DFT results

Q: What does optB88-vdW//r2SCAN+rVV10 give for the reaction MoCl5 → MoCl4* + Cl* at a full inhibitor layer of C6H6 (bound by C6H6 → C6H5* + ½ H2; 2.6 per nm²), less one molecule per cell, on bare Mo(110) (1.54 nm² cell) (remark: not checked against measurements)?
A: The energy of the adsorbed products relative to the separated reactants is -5.71 eV.

Q: What does r2SCAN+rVV10//rev-vdW-DF2 give for cyclo[C(CHC)CHCHCHCHCH]* → cyclo[C(CHC)CHCCHCHCH]* + H* on Ru(10$\bar{1}$1) (remark: not checked against measurements)?
A: The Δ$_{r}$E for separately adsorbed species is 0.18 eV.